Formula	System	Theory	Remark	Quadrupole coupling C_Q of ¹⁷O [MHz]
amorphous InGaZnO$_{4}$ (a-InGaZnO$_{4}$)	O atom (bonded to 2 In, 1 Ga and 1 Zn; 3.01 Å from the defect) at interstitial H (charge -1; as H on metal; nearest metals Zn at 1.6 Å, Ga at 1.7 Å, Zn at 3.0 Å, Zn at 3.2 Å and Ga at 3.3 Å)	HSE06 on r2SCAN geometries	such values missed their lab check; a learned potential made the glass; usually not the lowest form at this charge	-3.20